First-principles data

- gaseous NEt2, name: diethylaminyl radical: binary-encounter-Bethe (BEB) theory on Hartree-Fock orbitals with an ωB97M-V threshold total electron ionization (EI) cross-section maximum 12.5 Å²
- gaseous Ti(OiPr), name: isopropoxotitanium: binary-encounter-Bethe (BEB) theory on Hartree-Fock orbitals with an ωB97M-V threshold (remark: not checked against measurements; Hartree-Fock's electronic state may differ from DFT's; a ground state's spin is unsure) total electron ionization (EI) cross-section maximum 13.9 Å², electron energy E$_{max}$ at peak ionization cross section 73 eV
- gaseous MoCp2, name: bis(cyclopentadienyl)molybdenum: binary-encounter-Bethe (BEB) theory on Hartree-Fock orbitals with an ωB97M-V threshold (remark: not checked against measurements; Hartree-Fock's electronic state may differ from DFT's) total electron ionization (EI) cross-section maximum 27.6 Å², electron energy E$_{max}$ at peak ionization cross section 72 eV
- gaseous TaClBr, name: bromochlorotantalum: binary-encounter-Bethe (BEB) theory on Hartree-Fock orbitals with an ωB97M-V threshold (remark: not checked against measurements; Hartree-Fock's electronic state may differ from DFT's; a ground state's spin is unsure) total electron ionization (EI) cross-section maximum 12.7 Å², electron energy E$_{max}$ at peak ionization cross section 62 eV